| formula | symmetry | system | theory | remark | CBM depth below vacuum [eV] |
|---|---|---|---|---|---|
| Al2BP3 | - | (100) thin film, ≈7-Å-thick layer with the outermost P substituted by As, indices in the ordered crystal's lattice basis | HSE | - | 4.46 |
| CaSn2Te3 | P-3m1 | (11-20) surface plane, 6.7-Å-thick slab | SOGGA | - | 4.00 |
| zircon ScVO4 | - | (1 1 0) surface plane, 9.6-Å-thick slab | BLYP | - | 4.72 |
| Pb3S2Br2 | - | (001) film, about 8 Å thick (on the ordered crystal's own axes), with Cl for the outermost Br | r²SCAN | - | 3.44 |
| CsRbIn2O2 | Cm | (0 1 0) surface plane, 7.1-Å-thick slab | r2SCAN+D3(BJ)-ATM | doubtful: the cells may differ in a second way, such as a distortion that only some of them made, so their differences needn't come from the stated change | 2.07 |
| RbScS2 | R-3m | (11-20) surface plane, 9.5-Å-thick slab | HSE | - | 1.99 |
| BaBePH | P3m1 | (11-20) surface plane, 9.9-Å-thick slab | vdW-DF3-opt1 | - | 2.48 |
| Cs2RbMnO4 | Imm2 | (1 0 0) surface plane, 9.4-Å-thick slab | r²SCAN | - | 1.55 |
| In5NP3As | Cm | (0 1 0) surface plane, 4.0-Å-thick slab | r2SCAN+D3(BJ) | - | 3.64 |
| LiMnF4 | P21/c | (0 1 0) surface plane, 9.3-Å-thick slab | r2SCAN+rVV10 | - | 5.81 |
| LiCaAs | - | (001) film, about 8 Å thick, with Ba for the outermost Ca | PBEsol+D3 | - | 1.42 |
| LaCuS2 | Pnma | (1 0 0) surface plane, 7.2-Å-thick slab | r2SCAN+SOC | - | 2.96 |
| In5N2As2Sb | R3m | (11-20) surface plane, 4.0-Å-thick slab | HSE | - | 3.54 |
| AlCl3 | - | Pb-on-Al substitution in a sheet, 1 of 8 replaced | r2SCAN+rVV10 | - | 6.63 |
| Y2PdAs2 | P63mc | (11-20) surface plane, 4.2-Å-thick slab | HISS | doubtful: this k-mesh is coarse for a metal | 3.24 |
| KIrSe2 | R-3m | (11-20) surface plane, 11.6-Å-thick slab | r²SCAN | - | 3.14 |